First-principles data

Q: What does rev-vdW-DF2 give for Zr5Al3 (space group I4/mcm) (remark: not checked against measurements)?
A: The harmonic ΔG of formation at 200 °C is -0.362 eV/atom, the harmonic ΔG of formation at 300 °C is -0.359 eV/atom and the harmonic ΔG of formation at 400 °C is -0.356 eV/atom.

Q: What does rev-vdW-DF2 give for alpha-WCl6 (remark: not checked against measurements; has imaginary modes)?
A: The Δ_fG at T = 200 °C, harmonic, referenced to W(s) + Cl2(g) at p(Cl2) = 1 bar is -0.709 eV/atom, the Δ_fG at T = 300 °C, harmonic, referenced to W(s) + Cl2(g) at p(Cl2) = 1 bar is -0.645 eV/atom and the Δ_fG at T = 400 °C, harmonic, referenced to W(s) + Cl2(g) at p(Cl2) = 1 bar is -0.583 eV/atom.

Q: What does rev-vdW-DF2 give for Magnéli phase Ti6O11 (remark: not checked against measurements; has imaginary modes; its phonons are doubtful; open d shells are described poorly without a U)?
A: The Δ_fG at T = 200 °C, harmonic, referenced to Ti(s) + O2(g) at p(O2) = 1 bar is -2.883 eV/atom, the Δ_fG at T = 300 °C, harmonic, referenced to Ti(s) + O2(g) at p(O2) = 1 bar is -2.824 eV/atom and the Δ_fG at T = 400 °C, harmonic, referenced to Ti(s) + O2(g) at p(O2) = 1 bar is -2.765 eV/atom.

Task: estimate the rev-vdW-DF2 result for tetragonal nickel phosphide (Ni3P) (space group I-4) (remark: not checked against measurements).
Answer: ΔG_f(200 °C) in the harmonic approximation, relative to solid Ni and black P -0.445 eV/atom, ΔG_f(300 °C) in the harmonic approximation, relative to solid Ni and black P -0.446 eV/atom and ΔG_f(400 °C) in the harmonic approximation, relative to solid Ni and black P -0.447 eV/atom

Q: What does r2SCAN+rVV10//rev-vdW-DF2 give for Magnéli phase Ti4O7 (remark: not checked against measurements; open d shells are described poorly without a U)?
A: The Δ_fG at T = 200 °C, harmonic, referenced to Ti(s) + O2(g) at p(O2) = 1 bar is -3.034 eV/atom, the Δ_fG at T = 300 °C, harmonic, referenced to Ti(s) + O2(g) at p(O2) = 1 bar is -2.975 eV/atom and the Δ_fG at T = 400 °C, harmonic, referenced to Ti(s) + O2(g) at p(O2) = 1 bar is -2.916 eV/atom.

Q: What does r2SCAN+rVV10//rev-vdW-DF2 give for MoB (space group I41/amd) (remark: not checked against measurements)?
A: The harmonic ΔG of formation at 200 °C is -0.548 eV/atom, the harmonic ΔG of formation at 300 °C is -0.549 eV/atom and the harmonic ΔG of formation at 400 °C is -0.549 eV/atom.

Q: What does rev-vdW-DF2 give for orthorhombic zirconium phosphide (Zr2P) (space group Cmmm) (remark: not checked against measurements)?
A: The ΔG_f(200 °C) in the harmonic approximation, relative to solid Zr and black P is -1.104 eV/atom, the ΔG_f(300 °C) in the harmonic approximation, relative to solid Zr and black P is -1.099 eV/atom and the ΔG_f(400 °C) in the harmonic approximation, relative to solid Zr and black P is -1.093 eV/atom.

Task: estimate the RPBE//rev-vdW-DF2 result for delta-Ni2Si (remark: not checked against measurements).
Answer: harmonic ΔG of formation at 200 °C -0.527 eV/atom, harmonic ΔG of formation at 300 °C -0.529 eV/atom and harmonic ΔG of formation at 400 °C -0.530 eV/atom

Q: What does rev-vdW-DF2 give for alpha-quartz SiO2 (space group P3221) (remark: not checked against measurements)?
A: The Δ_fG at T = 200 °C, harmonic, referenced to Si(s) + O2(g) at p(O2) = 1 bar is -2.559 eV/atom, the Δ_fG at T = 300 °C, harmonic, referenced to Si(s) + O2(g) at p(O2) = 1 bar is -2.496 eV/atom and the Δ_fG at T = 400 °C, harmonic, referenced to Si(s) + O2(g) at p(O2) = 1 bar is -2.434 eV/atom.

Task: estimate the r2SCAN+rVV10//rev-vdW-DF2 result for CrB-type ZrAl (remark: not checked against measurements).
Answer: harmonic ΔG of formation at 200 °C -0.505 eV/atom, harmonic ΔG of formation at 300 °C -0.500 eV/atom and harmonic ΔG of formation at 400 °C -0.495 eV/atom

Task: estimate the optB88-vdW//rev-vdW-DF2 result for cubic Co3O4 (remark: not checked against measurements; open d shells are described poorly without a U).
Answer: Δ_fG at T = 200 °C, harmonic, referenced to Co(s) + O2(g) at p(O2) = 1 bar -0.990 eV/atom, Δ_fG at T = 300 °C, harmonic, referenced to Co(s) + O2(g) at p(O2) = 1 bar -0.933 eV/atom and Δ_fG at T = 400 °C, harmonic, referenced to Co(s) + O2(g) at p(O2) = 1 bar -0.877 eV/atom

Task: estimate the RPBE//rev-vdW-DF2 result for tolbachite (CuCl2) (space group C2/m) (remark: not checked against measurements; open d shells are described poorly without a U).
Answer: Δ_fG at T = 200 °C, harmonic, referenced to Cu(s) + Cl2(g) at p(Cl2) = 1 bar -0.213 eV/atom, Δ_fG at T = 300 °C, harmonic, referenced to Cu(s) + Cl2(g) at p(Cl2) = 1 bar -0.164 eV/atom and Δ_fG at T = 400 °C, harmonic, referenced to Cu(s) + Cl2(g) at p(Cl2) = 1 bar -0.117 eV/atom

Task: estimate the RPBE//rev-vdW-DF2 result for γ-Ni2Zn11 (remark: not checked against measurements).
Answer: harmonic ΔG of formation at 200 °C -0.123 eV/atom, harmonic ΔG of formation at 300 °C -0.120 eV/atom and harmonic ΔG of formation at 400 °C -0.117 eV/atom

Task: estimate the optB88-vdW//rev-vdW-DF2 result for tetragonal copper oxide (CuO) (space group P42/mmc) (remark: not checked against measurements; open d shells are described poorly without a U).
Answer: Δ_fG at T = 200 °C, harmonic, referenced to Cu(s) + O2(g) at p(O2) = 1 bar -0.530 eV/atom, Δ_fG at T = 300 °C, harmonic, referenced to Cu(s) + O2(g) at p(O2) = 1 bar -0.485 eV/atom and Δ_fG at T = 400 °C, harmonic, referenced to Cu(s) + O2(g) at p(O2) = 1 bar -0.441 eV/atom

Q: What does rev-vdW-DF2 give for Cr23C6-type Ni23B6 (remark: not checked against measurements)?
A: The harmonic ΔG of formation at 200 °C is -0.203 eV/atom, the harmonic ΔG of formation at 300 °C is -0.205 eV/atom and the harmonic ΔG of formation at 400 °C is -0.207 eV/atom.

Q: What does optB88-vdW//rev-vdW-DF2 give for rhombohedral cobalt oxide (CoO) (space group R3m) (remark: not checked against measurements; has imaginary modes; open d shells are described poorly without a U)?
A: The Δ_fG at T = 200 °C, harmonic, referenced to Co(s) + O2(g) at p(O2) = 1 bar is -0.721 eV/atom, the Δ_fG at T = 300 °C, harmonic, referenced to Co(s) + O2(g) at p(O2) = 1 bar is -0.684 eV/atom and the Δ_fG at T = 400 °C, harmonic, referenced to Co(s) + O2(g) at p(O2) = 1 bar is -0.648 eV/atom.

Q: What does r2SCAN+rVV10//rev-vdW-DF2 give for tetragonal WOCl3 (space group P42/mnm) (remark: not checked against measurements; has imaginary modes)?
A: The harmonic-approximation Gibbs energy of formation, T = 200 °C, references solid W, p(O2) = 1 bar and p(Cl2) = 1 bar is -1.155 eV/atom, the harmonic-approximation Gibbs energy of formation, T = 300 °C, references solid W, p(O2) = 1 bar and p(Cl2) = 1 bar is -1.091 eV/atom and the harmonic-approximation Gibbs energy of formation, T = 400 °C, references solid W, p(O2) = 1 bar and p(Cl2) = 1 bar is -1.027 eV/atom.

Q: What does RPBE//rev-vdW-DF2 give for L12 Al3Sc (remark: not checked against measurements)?
A: The harmonic ΔG of formation at 200 °C is -0.411 eV/atom, the harmonic ΔG of formation at 300 °C is -0.405 eV/atom and the harmonic ΔG of formation at 400 °C is -0.399 eV/atom.

Task: estimate the r2SCAN+rVV10//rev-vdW-DF2 result for orthorhombic niobium boride (Nb2B3) (space group Cmcm) (remark: not checked against measurements).
Answer: harmonic ΔG of formation at 200 °C -0.827 eV/atom, harmonic ΔG of formation at 300 °C -0.824 eV/atom and harmonic ΔG of formation at 400 °C -0.821 eV/atom

Task: estimate the optB88-vdW//rev-vdW-DF2 result for monoclinic aluminum chloride (AlCl3) (space group C2/m) (remark: not checked against measurements).
Answer: Δ_fG at T = 200 °C, harmonic, referenced to Al(s) + Cl2(g) at p(Cl2) = 1 bar -1.477 eV/atom, Δ_fG at T = 300 °C, harmonic, referenced to Al(s) + Cl2(g) at p(Cl2) = 1 bar -1.414 eV/atom and Δ_fG at T = 400 °C, harmonic, referenced to Al(s) + Cl2(g) at p(Cl2) = 1 bar -1.353 eV/atom

Q: What does optB88-vdW//rev-vdW-DF2 give for orthorhombic tantalum bromide (Ta3Br7) (space group Cmce) (remark: not checked against measurements)?
A: The Δ_fG at T = 200 °C, harmonic, referenced to Ta(s) + Br2(g) at p(Br2) = 1 bar is -0.866 eV/atom, the Δ_fG at T = 300 °C, harmonic, referenced to Ta(s) + Br2(g) at p(Br2) = 1 bar is -0.807 eV/atom and the Δ_fG at T = 400 °C, harmonic, referenced to Ta(s) + Br2(g) at p(Br2) = 1 bar is -0.749 eV/atom.

Task: estimate the rev-vdW-DF2 result for monoclinic tantalum chloride (TaCl4) (space group C2/m) (remark: not checked against measurements).
Answer: Δ_fG at T = 200 °C, harmonic, referenced to Ta(s) + Cl2(g) at p(Cl2) = 1 bar -1.154 eV/atom, Δ_fG at T = 300 °C, harmonic, referenced to Ta(s) + Cl2(g) at p(Cl2) = 1 bar -1.090 eV/atom and Δ_fG at T = 400 °C, harmonic, referenced to Ta(s) + Cl2(g) at p(Cl2) = 1 bar -1.027 eV/atom

Q: What does r2SCAN+rVV10//rev-vdW-DF2 give for cubic TiBr4 (remark: not checked against measurements)?
A: The Δ_fG at T = 200 °C, harmonic, referenced to Ti(s) + Br2(g) at p(Br2) = 1 bar is -1.297 eV/atom, the Δ_fG at T = 300 °C, harmonic, referenced to Ti(s) + Br2(g) at p(Br2) = 1 bar is -1.242 eV/atom and the Δ_fG at T = 400 °C, harmonic, referenced to Ti(s) + Br2(g) at p(Br2) = 1 bar is -1.188 eV/atom.

Q: What does optB88-vdW//rev-vdW-DF2 give for A15 Nb3Al (space group Pm-3n) (remark: not checked against measurements)?
A: The harmonic ΔG of formation at 200 °C is -0.172 eV/atom, the harmonic ΔG of formation at 300 °C is -0.172 eV/atom and the harmonic ΔG of formation at 400 °C is -0.172 eV/atom.